Computed values

La2PdZn3Al4 [P-4m2] was studied in DFT-r2SCAN, where its width of hyperbolic range equals 0.00 eV and its mean interband ε2 from 800 to 2500 nm equals 29.
Mg3Zn4Al2 [No. 12] was studied in DFT-r2SCAN, where its resistivity times mean free path along worst axis equals 11.5 ×10⁻¹⁶ Ω m².